r²SCAN predicts that Si substituting for Mo at the (112)[1-10] symmetric tilt grain boundary in C11b MoSi2 (1.22 solute atoms per nm²) (remark: not checked against measurements) has an E_seg (best site, relative to the matching site in bulk MoSi2, negative if bound) of -2.39 eV.